Calculated properties

[r2SCAN] Be₃Mn₂B in No. 194: maximum local magnetic moment = 2.48 μ_B, spontaneous magnetization = 0.00 T, abs(P(EF)) = 0.0 %, E(lowest non-FM order) − E(FM) = -69 meV per magnetic atom
[r2SCAN] FeIr3 in P4/mmm: maximum local magnetic moment = 3.05 μ_B, spontaneous magnetization = 0.00 T, abs(P(EF)) = 0.0 %, E(lowest non-FM order) − E(FM) = -73 meV per magnetic atom
[HSE06] VMnCs₂Br₆ in No. 225: maximum local magnetic moment = 4.57 μ_B, spontaneous magnetization = 0.30 T, E(lowest non-FM order) − E(FM) = 5 meV per magnetic atom
[r2SCAN] CsNb9Se18 in P-3m1 (remark: the magnetic order is undecided): maximum local magnetic moment = 0.28 μ_B, spontaneous magnetization = 0.03 T, abs(P(EF)) = 9 %, E(lowest non-FM order) − E(FM) = 0.0 meV per magnetic atom
[r2SCAN] GaFe₂Lu₂ in No. 71: maximum local magnetic moment = 2.28 μ_B, spontaneous magnetization = 0.00 T, abs(P(EF)) = 0.0 %, E(lowest non-FM order) − E(FM) = -61.6 meV per magnetic atom
[PBEsol] Ru2VSi in Fm-3m: maximum local magnetic moment = 0.74 μ_B, spontaneous magnetization = 0.00 T, abs(P(EF)) = 0.0 %, E(lowest non-FM order) − E(FM) = -13 meV per magnetic atom
[r2SCAN+U] ZnCoPO₅H in No. 2: maximum local magnetic moment = 2.64 μ_B, spontaneous magnetization = 0.00 T, E(lowest non-FM order) − E(FM) = -1 meV per magnetic atom
[r2SCAN+rVV10] MnLiSb in No. 129: maximum local magnetic moment = 4.21 μ_B, spontaneous magnetization = 0.00 T, E(lowest non-FM order) − E(FM) = -305 meV per magnetic atom